a search for hops corrected in HSE06 (with a learned potential, which alone relaxed some or all structures) predicts that dicobalt trioxide [R-3c] (ion: Cu, by: interstitial, directions: 1) has a HSE06-calculated migration energy E_m of Cu_i along the easiest route of 3.48 eV.

a search for hops corrected in HSE06 (with a learned potential, which alone relaxed some or all structures) gives beta-CrPO4 [Cmcm] (ion: Cu, by: interstitial, directions: 1) a HSE06-calculated migration energy E_m of Cu_i along the easiest route of 2.60 eV.

a search for hops corrected in HSE06 (with a learned potential, which alone relaxed some or all structures) predicts that Mg4TiGe3O12 [R-3] (ion: Cu, by: interstitial, directions: 1) (remark: here with no correction for the supercell's size) has a HSE06-calculated migration energy E_m of Cu_i along the easiest route of 1.00 eV.

HSE06 (on a learned potential's structures, which DFT didn't relax again where its forces were small, with any size correction from that potential's own relaxations, and in HSE06's lattice) gives BiMg2GaO6 [R3] (ion: Cu, by: interstitial, directions: 1) a HSE06-calculated migration energy E_m of Cu_i along the easiest route of 1.39 eV.

HSE06 (on a learned potential's structures, which DFT didn't relax again where its forces were small, with any size correction from that potential's own relaxations, and in HSE06's lattice) gives HgZn6O7 [R3] (ion: Cu, by: interstitial, directions: 1) (remark: here with no correction for the supercell's size) a HSE06-calculated migration energy E_m of Cu_i along the easiest route of 1.43 eV.

a search for hops corrected in HSE06 (with a learned potential, which alone relaxed some or all structures) predicts that Ce2ZrO6 [P2_1/m] has a HSE06-calculated migration energy E_m of Cu_i along the easiest route of 0.22 eV.

HSE06 (on a learned potential's structures, which DFT didn't relax again where its forces were small, with any size correction from that potential's own relaxations, and in MS2's lattice) gives SrO2 [I4/mmm] (ion: Cu, by: interstitial, directions: 1) (remark: here with no correction for the supercell's size) a HSE06-calculated migration energy E_m of Cu_i along the easiest route of 0.06 eV.

a search for hops corrected in HSE06 (with a learned potential, which alone relaxed some or all structures) predicts that Ba2SrO3 [Immm] has a HSE06-calculated migration energy E_m of Cu_i along the easiest route of 0.48 eV.